Simulation summary

Q: What does r2SCAN+rVV10 give for ordered Sn0.5Ge0.5Te (Pm)?
A: The magnetic moment per atom is 0.0 Bohr magnetons per atom.

Q: What does DFT-HSE06 give for Sr(NO3)2 (Pa-3)?
A: The magnetic moment per atom is 0.0 Bohr magnetons per atom.

Q: What does DFT-PBEsol give for AuBe2 (I4/mmm)?
A: The magnetic moment per atom is 0.0 Bohr magnetons per atom.

Q: What does r2SCAN+U+rVV10 give for Fe2O(CO2)F4 (P21/c)?
A: The magnetic moment per atom is 0.0 Bohr magnetons per atom.

Q: What does DFT-PBEsol give for Ta2O3N (Pn-3m)?
A: The magnetic moment per atom is 0.1 Bohr magnetons per atom.

Q: What does DFT-r2SCAN give for α-MgH2 (P42/mnm)?
A: The magnetic moment per atom is 0.0 Bohr magnetons per atom.

Task: estimate the DFT-r2SCAN result for orthorhombic ZnSiO3 pyroxene.
Answer: magnetic moment per atom 0.0 Bohr magnetons per atom

Q: What does DFT-r2SCAN give for RbCl (P63/mmc)?
A: The magnetic moment per atom is 0.0 Bohr magnetons per atom.